First-principles data

According to DFT-PBEsol, Na₂BiSbO₄ (C2) (remark: without LO-TO splitting) has a highest zone-center phonon of 564 cm⁻¹.

At the MACE-MPA-0 (machine-learned potential) level, ScHfFeGe₂ (scandium hafnium iron germanide) (C2/m) (remark: without LO-TO splitting) shows a highest zone-center phonon of 301 cm⁻¹.

At the HSE06+D3(BJ) level, C₈H₁₈N₂Te₄ (C2/m) (at p = 0.5 GPa) (remark: without LO-TO splitting) shows a highest zone-center phonon of 3151 cm⁻¹.

At the PBEsol+D3(BJ) level, CsCl₃ (cesium chloride) (R3̄m) (remark: without LO-TO splitting) shows a highest zone-center phonon of 276 cm⁻¹.

According to DFT-PBEsol, intermetallic La₄CoAg₂ (C2/m) (remark: without LO-TO splitting) has a highest zone-center phonon of 138 cm⁻¹.

At the rigid-ion Morse (force field) level, Mg₂TiGeO₆ (C2/m) (remark: without LO-TO splitting) shows a highest zone-center phonon of 834 cm⁻¹.

At the PET-MAD-S 1.6+D3(BJ) (machine-learned potential) level, C5H5Br2N (Pca21) (at 4.5 GPa) (remark: without LO-TO splitting) shows a highest zone-center phonon of 3271 cm⁻¹.

According to PET-MAD-S 1.6 (machine-learned potential), Li₂CaAsP (I4mm) (remark: without LO-TO splitting) has a highest zone-center phonon of 426 cm⁻¹.